DFT-r2SCAN predicts that amorphous Mg54Ti21Fe18Ni7 (remark: a learned potential made the glass) has a mass density (ρ) of 3.375 g/cm3, an average coordination number of 12.2, an average bond length d_avg of 2.941 Å and a formation energy per atom of 0.0806 eV atom⁻¹. r²SCAN with HSE06's shift gives amorphous Hf78Mg22 oxide (remark: a learned potential made the glass) a calculated Tauc gap energy ET of 5.58 eV and a RI at 633 nm of 2.037. r²SCAN+rVV10 gives Sb59Se41 glass (remark: a learned potential made the glass) a mass density (ρ) of 5.546 g/cm3, a modulus of elasticity of 22.5 GPa, an average coordination number of 2.73, an average bond length d_avg of 2.745 Å and a formation energy per atom of -0.0639 eV atom⁻¹. r²SCAN with HSE06's shift gives LaO1.225N0.183 glass (remark: a learned potential made the glass) a calculated Tauc gap energy ET of 3.30 eV and a RI at 633 nm of 2.208. DFT-r2SCAN predicts that (SnO2)0.75(Ga2O3)0.19(ZnO)0.06 glass (remark: a learned potential made the glass) has an εs of 14.0. r²SCAN with HSE06's shift predicts that In8Ge20Se72 glass (remark: a learned potential made the glass; this method failed a lab check: Tauc gap, between like materials) has a calculated Tauc gap energy ET of 1.74 eV. r²SCAN+rVV10 predicts that (ZrO2)0.788(Sc2O3)0.212 glass (remark: a learned potential made the glass) has a mass density (ρ) of 5.012 g/cm3, a modulus of elasticity of 142 GPa, an average coordination number of the cations of 6.35, an average bond length d_avg of 2.126 Å and a formation energy per atom of -3.71 eV atom⁻¹. r²SCAN+rVV10 gives (TiO2)0.71(SiO2)0.21(GeO2)0.08 glass (remark: a learned potential made the glass) a mass density (ρ) of 3.511 g/cm3, a modulus of elasticity of 91.1 GPa, an average coordination number of the cations of 5.00, an average bond length d_avg of 1.857 Å and a formation energy per atom of -3.08 eV atom⁻¹. r²SCAN with HSE06's shift predicts that (SiO2)0.82(Al2O3)0.093(ZrO2)0.087 glass (remark: a learned potential made the glass) has a calculated Tauc gap energy ET of 6.22 eV and a RI at 633 nm of 1.543. r²SCAN+rVV10 predicts that (HfO2)0.72(MgO)0.28 glass (remark: a learned potential made the glass) has a mass density (ρ) of 8.164 g/cm3, a modulus of elasticity of 142 GPa, an average coordination number of the cations of 5.94, an average bond length d_avg of 2.084 Å and a formation energy per atom of -3.56 eV atom⁻¹. r²SCAN+rVV10 gives amorphous La77Lu23 oxide (remark: a learned potential made the glass) a mass density (ρ) of 6.722 g/cm3, a modulus of elasticity of 79.7 GPa, an average coordination number of the cations of 6.13, an average bond length d_avg of 2.399 Å and a formation energy per atom of -3.65 eV atom⁻¹. r²SCAN with HSE06's shift gives As6Se74S20 glass (remark: a learned potential made the glass) a RI at 1550 nm of 2.517. r²SCAN+rVV10 predicts that Zr0.61Hf0.2Y0.19O1.316N0.393 glass (remark: a learned potential made the glass) has a mass density (ρ) of 6.264 g/cm3, a modulus of elasticity of 136 GPa, an average coordination number of the cations of 6.17, an average bond length d_avg of 2.174 Å and a formation energy per atom of -3.21 eV atom⁻¹. r²SCAN+rVV10 gives As33Se53S14 glass (remark: a learned potential made the glass) a mass density (ρ) of 4.146 g/cm3, a modulus of elasticity of 13.5 GPa, an average coordination number of 2.33, an average bond length d_avg of 2.383 Å and a formation energy per atom of -0.0190 eV atom⁻¹. r²SCAN with HSE06's shift gives Ca0.35Al0.33Si0.32O0.99N0.33 glass (remark: a learned potential made the glass) a calculated Tauc gap energy ET of 5.15 eV and a RI at 633 nm of 1.771. r²SCAN+rVV10 gives amorphous Si23Ge5Te72 (remark: a learned potential made the glass) a mass density (ρ) of 4.725 g/cm3, a modulus of elasticity of 17.9 GPa, an average coordination number of 2.62, an average bond length d_avg of 2.601 Å and a formation energy per atom of 0.0376 eV atom⁻¹.